DFT results

With r²SCAN molecular dynamics, we obtain for one impact of a neutral 25 eV He atom on clean W(100) (incident at 90° to the surface plane, undeflected path 1.19 and 1.11 Å from W atoms at the top and 1.5 Å below it, respectively, target temperature 0 K, depth increasing inward from the highest host atom) (remark: one trajectory, not a mean) a distance of the incident particle from the nearest target atom 0.4 fs into the simulation of 3.48 Å, a distance of the incident particle from the nearest target atom 2.2 fs into the simulation of 2.88 Å, a distance of the incident particle from the nearest target atom 4.1 fs into the simulation of 2.30 Å, a distance of the incident particle from the nearest target atom 6 fs into the simulation of 1.78 Å, a distance of the incident particle from the nearest target atom 8 fs into the simulation of 1.38 Å and a distance of the incident particle from the nearest target atom 10.2 fs into the simulation of 1.37 Å.